Computed values

Crystal & Space group & Case & Method & Result \\
\hline
FePdP & #129 & - & r2SCAN & electronic DOS in a window of about ±0.4 eV centered on the Fermi energy 0.865 states/eV per atom \\
MgPt2Zn2Ga2 & R-3m & Pd substituting for Pt, 1 in 8 & r2SCAN+rVV10 & electronic DOS in a window of about ±0.4 eV centered on the Fermi energy 0.244 states/eV per atom \\
Sc3Co2Pd & P4/mmm & neutral Co-on-Pd antisite, 24-atom cell & r2SCAN & electronic DOS in a window of about ±0.4 eV centered on the Fermi energy 0.399 states/eV per atom; spin polarization around the Fermi energy 30.04 %; total spin moment m$_{s}$ of the cell 3.472 μ_B; largest local magnetic moment (spin contribution) 1.339 μ_B \\
Ni$_{4}$AlGe & #26 & neutral Va$_\text{Ni}$ (next to 3 Al, 2 Ge and 8 Ni), 24-atom host supercell & r2SCAN & electronic DOS in a window of about ±0.4 eV centered on the Fermi energy 0.512 states/eV per atom \\
Cr3Si-type V$_{3}$Ni & - & Sb$_\text{Ni}$, 25% Sb-doped & LDA (VWN) & electronic DOS in a window of about ±0.4 eV centered on the Fermi energy 1.422 states/eV per atom \\
Fe$_{4}$PdNi$_{7}$ & #2 & neutral Va$_\text{Ni}$ (site 1 of 4), 24-atom host supercell & vdW-DF-cx & electronic DOS in a window of about ±0.4 eV centered on the Fermi energy 1.031 states/eV per atom; spin polarization around the Fermi energy -57.96 %; total spin moment m$_{s}$ of the cell 30.85 μ_B; largest local magnetic moment (spin contribution) 2.826 μ_B \\
TaSn$_{3}$S$_{7}$Se & #156 & Nb$_\text{Ta}$, site fraction 1/4 & optB88-vdW & electronic DOS in a window of about ±0.4 eV centered on the Fermi energy 0.205 states/eV per atom \\
Sc$_{5}$SbBi$_{4}$ & #71 & neutral Va$_\text{Bi}$ (site 2 of 2), 30-atom host supercell & r2SCAN & electronic DOS in a window of about ±0.4 eV centered on the Fermi energy 0.291 states/eV per atom \\